Simulation summary

| compound | symmetry | case | method | result |
|---|---|---|---|---|
| CaF4Mg | C2/c, #15 | - | r2SCAN | calculated bandgap 7.90 eV |
| Y3Zr5C7 | Pmmm | - | r2SCAN | density ρ 5.92 g cm⁻³; energy above the convex hull of competing phases 71 meV atom⁻¹; energy of cohesion 7.02 eV atom⁻¹ |
| CaLaNi4(111) surface | F-43m, #216 | no spin | r2SCAN | surface energy σ 1.15 J/m² |
| BeK4P2(10-11) surface | R-3m, #166 | - | r²SCAN+rVV10 | surface energy σ 0.29 J/m² |
| CF2OTh2 | P2/m, #10 | - | HSE06 | calculated minimum vertical gap between the valence and conduction bands 2.44 eV |
| Au–GaAs(110) junction with 3 ML of BeTe inserted at the interface | - | - | Our DFT code (LDA) | Schottky barrier to the conduction band 1.21 eV; log10 DOS at mid-gap 13.61 per eV and cm²; work of separation W_sep 1.57 J/m² |
| InSe: monolayer InSe with 1 Au and 2 O added, and 1 Se removed, structure 5000f8 | - | - | Our DFT code (PBEsol) | energy relative to the starting structure -2.16 eV |
| NdNi2Sb2(112) surface | P4/nmm, #129 | - | r2SCAN | adsorption energy of the undissociated CH4 molecule with the r²SCAN meta-GGA -0.29 eV |
| silicon grown at 750 °C under a hydrogen partial pressure of 10^0 bar with indium and tin concentrations of 10^16.1 and 10^20 cm⁻³ respectively | - | - | VASP (PBEsol with hybrid band edges) | log10 of the free hole concentration p in cm⁻³ 16.07; log₁₀ of the concentration of compensating charges in cm⁻³ 13.1; supersaturation expressed as a chemical potential difference 0.174 eV |
| Cs2CuHS2 | C2/m | - | r²SCAN+rVV10 | calculated minimum vertical gap between the valence and conduction bands 1.73 eV |
| ThAl2 | P6/mmm | (10-11) surface | r²SCAN+rVV10 | surface energy σ 1.50 J/m² |
| CsCuAu2S2 | C2/m | - | r²SCAN+rVV10 | magnetic moment 0.00 μB per atom |